Calculated properties

With HSE06, we obtain for an As vacancy near the interface of Al2O3 on Ga-terminated GaAs(001) (7.6 Å into the GaAs from interface 1, the upper cation-terminated (001) face of GaAs against Al2O3, at a site bonded to 4 Ga) (remark: one site in one model) a spin-only total magnetic moment of the supercell, charge state +3 of 0.00 μB and a shortest Ga···Ga separation across the vacancy, charge state +3 of 4.82 Å.